First-principles data

| Formula | Space group | System | Functional | Result |
|---|---|---|---|---|
| C2Ge2Nb5Sn | R3m | - | PET-MAD-S 1.6 (machine-learned potential) | lowest zone-center optical phonon frequency (negative if imaginary) -53.26 cm^-1 |
| Pb2Zr2N3F3 | Pmmm | - | PET-MAD-S 1.6 (machine-learned potential) | lowest zone-center optical phonon frequency (negative if imaginary) -188.3 cm^-1 |
| Mg2SSe | P3m1 | - | CHGNet 0.3.0+D3(BJ) (machine-learned potential) | lowest zone-center optical phonon frequency (negative if imaginary) 22.98 cm^-1 |
| Al3GaO6 | R-3 | - | DFT-r2SCAN | lowest zone-center optical phonon frequency (negative if imaginary) 178.6 cm^-1; ⟨ε_∞⟩ 3.155; static refractive index n(0) averaged over directions 1.776; Δn (n_e − n_o) -0.073 |
| LaAlGa2O6 | R3 | - | MACE-MPA-0 (machine-learned potential) | lowest zone-center optical phonon frequency (negative if imaginary) 111.3 cm^-1 |
| NbWAl6 | P4/mmm | at 4 GPa | DFT-PBEsol | lowest zone-center optical phonon frequency (negative if imaginary) 127.1 cm^-1 |
| Cd2HgS6Zn3 | P3m1 | - | MACE-MPA-0+D3(BJ) (machine-learned potential) | lowest zone-center optical phonon frequency (negative if imaginary) 22.16 cm^-1 |
| AlIn3 | Pm-3m | - | MACE-MPA-0 (machine-learned potential) | lowest zone-center optical phonon frequency (negative if imaginary) 56.42 cm^-1 |
| AsGa3Sb2 | I-4m2 | - | DFT-PBEsol | lowest zone-center optical phonon frequency (negative if imaginary) 51.24 cm^-1 |
| CdHgSeTe | R3m | - | PET-MAD-S 1.6+D3(BJ) (machine-learned potential) | lowest zone-center optical phonon frequency (negative if imaginary) 23.79 cm^-1 |
| rock-salt SeSn | - | [001] axis strained uniaxially by -1.5% | DFT-PBEsol | lowest zone-center optical phonon frequency (negative if imaginary) 40.68 cm^-1 |
| Be2Zn3Se2Te3 | R3m | - | DFT-PBE | lowest zone-center optical phonon frequency (negative if imaginary) 34.35 cm^-1 |
| AuBr | P4_2/ncm | +2.4% (001) biaxial strain | PBE+D3(BJ) | lowest zone-center optical phonon frequency (negative if imaginary) 22.93 cm^-1; ⟨ε_∞⟩ 5.958; static refractive index n(0) averaged over directions 2.441 |
| AuBiNiSn | P3m1 | - | MACE-MPA-0 (machine-learned potential) | lowest zone-center optical phonon frequency (negative if imaginary) 74.51 cm^-1 |
| CrMo5N8W2 | Pm | - | SevenNet-0 (machine-learned potential) | lowest zone-center optical phonon frequency (negative if imaginary) 27.57 cm^-1 |
| As2Ga4PSb | P3m1 | - | DFT (LDA) | lowest zone-center optical phonon frequency (negative if imaginary) 42.28 cm^-1 |